Within DFT (LDA), an isolated sheet of TiBr3 (titanium(III) bromide) (R-3, #148) (1-layer-thick film) is found to have a density of states within about 0.2 eV of the Fermi energy of 0.766 states/eV per atom, a spin polarization near EF of 98.25 % and a maximum local spin moment of 0.850 μB.

Within DFT (LDA), the (11-20) surface of Cd3S2Se (P3m1, #156) (6.4 Å thick layer) is found to have an electron affinity (EA) of 4.54 eV.

The (010) surface of NiAuSn8 (C222, #21) (5.7 Å thick layer) was studied in DFT (r2SCAN) (remark: doubtful: it includes the strain energy of another functional's geometry), where its E_surf equals 0.33 J m-2.

Within PET-OMat-S (machine-learned potential), LaNi2Ge2 (I4/mmm, #139) is found to have a cell volume per atom of 17.5 Å³ per atom.

The (101) surface of tetragonal copper tetraiodomercurate (11.1 Å thick layer) was studied in DFT (PBE), where its ⟨dNN⟩ equals 2.599 Å, its vertical distance between the film's topmost and bottommost nuclei equals 10.06 Å and its min. internuclear distance equals 2.530 Å.

Within DFT (LDA), the neutral In_{i} defect in MgIn2Se4 (magnesium indium selenide) (R-3m, #166) (28-atom simulation cell, with respect to the elemental phases) (remark: doubtful: it includes the strain energy of another functional's geometry) is found to have an E_f of 0.88 eV.

The (100) surface of PtCuAl4 (I422, #97) (9.1 Å thick layer) was studied in DFT (PBEsol), where its ⟨dNN⟩ equals 2.497 Å, its vertical distance between the film's topmost and bottommost nuclei equals 7.593 Å and its min. internuclear distance equals 2.466 Å.

The (010) surface of InGaAlP3 (Cm, #8) (8.0 Å thick layer) was studied in PET-OMat-S (machine-learned potential), where its E_surf equals 0.71 J m-2.